Computed values

formula & system & theory & remark & result \\
\hline
Al(iPr-amd)Cl adsorbed on Al/Cu-terminated θ-CuAl2(101) & iPr-amd: N,N'-diisopropylacetamidinate & rev-vdW-DF2 & - & shortest Al–Cu bond length between adsorbate and surface 2.34 Å; nearest-neighbor distance from adsorbate Al to surface Al 2.93 Å; shortest N–Al bond length between adsorbate and surface 2.10 Å; intramolecular Al–C bond length of the adsorbed species 2.44 Å; longest intra-adsorbate C-C bond length 1.53 Å; max. Al-N bond length (adsorbate) 2.06 Å \\
reactant complex of the gas-phase ligand exchange Co(tmeda)Cl2 + SiH3N(CH3)2 → Co(N(CH3)2)(tmeda)Cl + SiH3Cl & quartet; tmeda: tetramethylethylenediamine & r2SCAN-D4//ωB97X-D3(BJ) & not checked against measurements & relative enthalpy at 298 K (vs. separated reactants) -24.8 kJ mol⁻¹ \\
zero-bias MIM junction of FE Hf₀.₅Zr₀.₅O₂(001) (Pca2_1) with W(110) on both sides & 8 cation planes thick, ordered alloy, bcc W strained to fit the film, abrupt single-domain model, polarization counted from cubic fluorite, with 1/2 N added for each outermost cation at its top interface, at the bottom electrode & PBEsol with a finer k-mesh on r2SCAN+rVV10 geometries & the same calculation in r2SCAN+rVV10 missed its lab check; includes any change in the interface's bonding & electron barrier with polarization pointing away from the electrode minus that with it pointing toward the electrode -0.45 eV \\
O vacancy near the interface between amorphous Al₂O₃ and bixbyite In₂O₃(001), Al₂O₃ on top & 4.0 Å into the amorphous Al2O3 from interface 1, at a site bonded to 3 Al, Fermi level at the VBM of bixbyite In2O3, against O2 molecules & r2SCAN & one site in one model; includes a wider rearrangement of the stack; not converged with the cell's size; a lower structure may be missing; not checked against measurements & E_form(q = +2) 0.31 eV \\
O vacancy plus added SH near the interface between amorphous HfO₂ and the amorphous In₂O₃ beneath it & z = 0.6 Å into amorphous In₂O₃, with z = 0 at interface 1 & HISS & one site in one model; shallow levels aren't counted; the passivant doesn't stay bonded at the defect; includes a wider rearrangement of the stack; a more oxidized form may be more stable; its depth differs with its charge & stable defect charge at E_F − E_V = 0, with E_V that of a-In₂O₃ 6 e \\
scandium and molybdenum co-doped HfO₂, antipolar orthorhombic phase (Pbca), at 12.5% and 6.25% of cation sites, respectively & cell and ions relaxed to zero stress, single Hf₂₆Sc₄Mo₂O₆₄ SQS cell & r2SCAN & not checked against measurements & shortest pseudocubic lattice parameter 4.995 Å; second-longest pseudocubic lattice parameter 5.052 Å; longest cell edge in the pseudocubic setting 5.219 Å \\
amorphous InGaZnO4 of low density (5.24 g/cm³) & Zn atom (bonded to 5 O; to 4 O without the defect; 3.13 Å from the defect) at an O vacancy (charge 0; the missing O was bonded to 2 Ga and 1 Zn; nearest metals Ga at 1.3 Å, Ga at 1.5 Å, Zn at 3.1 Å, Ga at 3.9 Å and In at 3.9 Å) & r2SCAN & not checked against measurements; a learned potential made the glass; with the core hole its sign may differ & initial-state zinc 1s core-electron binding energy minus its mean value in the film without defects 0.02 eV; Zn 1s binding energy shift in the initial-state approximation, relative to the same atom without the defect 0.10 eV \\
BaTiO₃ in the perovskite structure with 1 In and 1 F substituting for Ti and O, respectively, per 8 f.u. & zero-stress geometry in P1, lowest-energy atomic arrangement found, axes chosen so that a_pc ≤ b_pc ≤ c_pc & PBEsol & not checked against measurements; the cell is polar, so this may be a frozen ferroelectric's response; includes local shifts around the defects & polarization estimated from nominal ionic charges 19.0 μC/cm² \\